Calculated properties

dmap adsorbed on Al/Ni-terminated NiAl(110) precovered with 5.3 Al(CH3) per nm², 0.94 nm² cell, dmap: 1-dimethylamino-2-propoxide by optB88-vdW//rev-vdW-DF2 (remark: the same calculation in rev-vdW-DF2 missed its lab check on clean surfaces; an adsorbed state may be short-lived) => ΔE_f [CH4(g)/H2O(g)/NH3(g)/H2(g) reference] 3.70 eV, shift in adsorption energy vs. the clean surface (positive if weaker) 0.96 eV
a single Y adatom on Cu(111) by r²SCAN+rVV10 => shortest adatom–Cu bond length at the global-minimum site 2.58 angstrom, height above the topmost atom of the clean surface at the most stable adsorption site 2.05 angstrom, Bader charge at the lowest-energy site 1.42 e, abs(μ_spin) on the adatom (Hirshfeld, lowest site) 0.00 μ_B
clean Au(111) surface after uptake of 3.4 O atoms/nm², 0.87 nm² cell by r²SCAN+rVV10 (remark: a rebuilt layer, which a real surface needn't reach) => mean QTAIM (Bader) atomic charge in the starting surface, surface Au subsequently bonded to 1 added O -0.03 e, ⟨q_Bader⟩ after modification, surface Au coordinated by 1 added O 0.21 e, starting mean length of the surviving Au–Au back bonds at surface Au to which 1 added O will be bonded 2.907 angstrom, mean d(Au–Au) of intact back bonds, post-modification, surface Au with 1 added O 2.941 angstrom
amorphous oxide with a metal composition of In:Ga:Zn = 1:2:1, In atom (bonded to 6 O; 2.70 Å from the defect) at interstitial H (charge -1; as a hydroxyl; nearest metals Zn at 2.2 Å, Ga at 2.2 Å, In at 2.7 Å, Zn at 2.8 Å and Ga at 3.1 Å) by LAK on r²SCAN geometries (remark: such values missed their lab check, which had only other elements; a learned potential made the glass; metals trap two of the electrons, and in HSE06 such forms are almost never as stable as charge +1) => ¹¹⁵In quadrupole coupling C_Q (eQV_zz/h) -162 MHz
HfN (hafnium mononitride) [Fm-3m, no. 225], P(i) center, most stable site, P takes a site of N and pushes that atom out, P next to 1 N, host N displaced off the lattice sites by r²SCAN => q_Bader(P) -0.90 e, QTAIM atomic basin volume of P 14.9 Å³
an O vacancy with 2 N in place of 2 O beside it near the interface of orthorhombic Hf0.5Zr0.5O2(100) on amorphous Al2O3, 0.0 Å into the amorphous Al2O3 from interface 1 by r²SCAN (remark: one site in one model; involves a charge at which two N have bonded as N2 or its anion; the defect moves or rebonds away from this site; includes a wider rearrangement of the stack; the same calculation in HSE06 missed its lab check) => ε(+2/0) above the valence band of orthorhombic-phase Hf0.5Zr0.5O2 2.64 eV
ZB indium(III) phosphide, (Mg(In)–Si(In)) defect complex, charge 0, Cs symmetry, local vibrational mode: the 3rd highest of 12 found about its light atoms by r²SCAN (remark: further local modes may be missing) => KE(defect Si)/KE(mode) 0.58, fraction of the mode's kinetic energy on a P atom 2.32 Å from the defect's Si atom (larger fraction of 2 such atoms) 0.19, kinetic energy fraction of the mode localized on the smaller contributor of the 2 P neighbors at 2.32 Å from the defect Si 0.18, angular deviation from ⟨110⟩ of the motion of the silicon atom in the defect 2 °
amorphous In-Ga-Zn oxide (In:Ga:Zn = 2:1:2), O atom (bonded to 1 Ga and 3 Zn; 2.74 Å from the defect) at an O vacancy (charge 0; the missing O was bonded to 1 In, 1 Ga and 1 Zn; nearest metals Ga at 1.7 Å, Zn at 1.8 Å, Zn at 2.6 Å, In at 2.9 Å and Ga at 3.7 Å) by r²SCAN (remark: not checked against measurements; a learned potential made the glass; with the core hole its sign may differ) => initial-state O 1s core-level binding energy shift relative to the O average in the defect-free film 0.23 eV, initial-state O 1s core-level shift (CLS) from the same atom's binding energy in the pristine structure -0.26 eV
AlAs (aluminium arsenide) [F-43m, no. 216], aluminum recoil atom, bonded to 4 As, 144-atom cell at 0 K, kicked along [0.34 0.92 -1], 49° from pointing at a bonded neighbour, on a line that passes 1.0 Å from the Al atom 3.9 Å ahead, one trajectory after a recoil of 9.95 eV by PBEsol on r²SCAN geometries (remark: not checked against measurements) => max. PE over trajectory frames (perfect lattice taken as zero) 7.26 eV
a-Al2O3/β-Ga2O3(-201), O atom (bonded to 2 Al at 1.82 to 1.90 Å and 2 Ga at 2.17 to 2.20 Å; 5.0 Å from the defect's centre; 1.2 Å into the amorphous Al2O3 from the interface) at interstitial H (charge +1; 0.5 Å into the amorphous Al2O3 from the interface) in a stack by r²SCAN ΔSCF on HSE06 geometries (remark: atoms' shifts narrowly missed their lab check; one small model of the interface; the glass has partly ordered) => XPS binding-energy shift of O 1s from the same atom's defect-free value 0.24 eV
Ga2O3 in the amorphous phase, O atom (bonded to 3 Ga at 1.87 to 1.97 Å), defect-free, quenched sample 5 by LAK on r²SCAN geometries (remark: such values missed their lab check; a learned potential made the glass) => NQCC C_Q for ¹⁷O 4.86 MHz
Al(CH3CH(CH2)CH3)(Me-amd) adsorbed on Al-terminated Ni2Al3(10-11), Me-amd: N,N'-dimethylacetamidinate by rev-vdW-DF2 (remark: this method missed its lab check) => reaction energy to form it from solid aluminum and gaseous CH4, NH3 and H2 3.54 eV